ScAgTe2 (space group P2/m)
functional: HSE12s
computed min. direct gap: 1.528 eV